Calculated properties

| Formula | System | Method | Remark | Result |
|---|---|---|---|---|
| gas-phase reaction Cr(vtms)(CO)5 → Cr(vtms)(CO)4 + CO | vtms: vinyltrimethylsilane | r²SCAN-D4//PBE0-D3(BJ) | this method missed its lab check | bond dissociation enthalpy at 298 K 138.9 kJ/mol |
| chlorinated monoclinic HfO2(-111), with 9.2 Cl per nm² | reaction Hf(NMe2)* + Cl* + HNMe2(g) → Hf(NMe2)2* + HCl(g) at a top Hf atom (originally bonded to 4 O and 3 Cl), 1.31 nm² cell | RPBE//r²SCAN+rVV10 | not checked against measurements; includes the strain of a crowded layer; may include a rearrangement of the surface | reaction energy of the ligand's uptake 1.30 eV |